Calculations on tetragonal PtPd₂Ni₉ [P4/mmm] with r2SCAN+rVV10 yield a density of states within about 0.4 eV of the Fermi level of 1.161 states/eV per atom, a spin polarisation near the Fermi level of -74.93 % and a largest spin moment on one atom of 0.882 μB.

Calculations on the (001) surface plane of orthorhombic PtNi₂ [Cmcm] (9.2 Å thick film) with r2SCAN+rVV10 (remark: doubtful: it includes the strain energy of another functional's geometry) yield a surface energy of 2.70 J/m2.

Calculations on substitutional Se on the O site (Se_O) in cubic Ba₂TiSnO₆ [Fm-3m] (on 1 of 24 sublattice sites) with DFT-HSE06 yield a calculated widest gap near the Fermi level of 3.452 eV and a calculated gap between filled and empty levels of 3.452 eV.

Calculations on the (110) surface plane of tetragonal HfTa₂Mn₃ [P4/mmm] (6.5 Å thick film) with r2SCAN+rVV10 yield a net moment of 0.80 μB/atom.